Computed values

LDA gives layered hexagonal GaN doped with 16.7 cat% La, held flat (σ = 0, single SQS configuration, Ga40La8N48) (remark: the same calculation in HSE06 missed its lab check) a computed bandgap (counting any defect levels) of 1.26 eV.
r²SCAN+rVV10 predicts that Zr-substituted perovskite SrTiO3 (3 Zr on Ti sites per 8 formula units) (single stress-free SQS cell, P1) (remark: not checked against measurements) has a computed bandgap of 2.81 eV.
PBEsol predicts that layered hexagonal (held flat) ZnO with uncompensated vacancies on 4.17% of the O sites (Zn48O46 supercell, cell shape and volume relaxed to zero stress) (remark: the same calculation in HSE06 missed its lab check) has a computed bandgap (counting any defect levels) of 1.01 eV.
HSE06 on r²SCAN+rVV10 geometries predicts that Ga-doped wurtzite Al0.67Sc0.33N with Ga on 16.7% of cation sites (biaxially strained (0%) (0001) film, single Al24Sc16Ga8N48 SQS, coherent polarization reversal through the layered hexagonal phase) has a computed bandgap (at the transition state) of 2.72 eV.
r²SCAN+rVV10 gives the noncentrosymmetric orthorhombic Pca2₁ polymorph of ZrO2 (film constrained in plane to the (001) net of the polar phase, biaxially strained by +1%, in its own energetically favored orientation) (remark: not checked against measurements) a computed bandgap of 4.35 eV.
r²SCAN+rVV10 gives a rutile TiO2 supercell (8 formula units) containing 1 interstitial H plus 1 Al substituting for Ti ((101) epilayer commensurately strained on MoO2, most stable atomic arrangement identified, sp. gr. P1) (remark: not checked against measurements; for one orientation of the dopants) a computed bandgap of 2.65 eV.
HSE06 on r²SCAN+rVV10 geometries gives In-doped wurtzite GaN with In on 25% of cation sites (fully relaxed, one Ga36In12N48 SQS, lowest unconstrained polarization switching pathway found for 48 f.u.) a computed bandgap (at the transition state) of 2.27 eV.
HSE06 on r²SCAN+rVV10 geometries predicts that layered hexagonal GaN (layers constrained to be planar) doped with 12.5% Zn on the cation sublattice and charge-compensated by 4.17% vacancies on the N sublattice (σ = 0, single SQS configuration, Ga42Zn6N46) (remark: this method missed its lab check) has a computed bandgap (counting any defect levels) of 1.21 eV.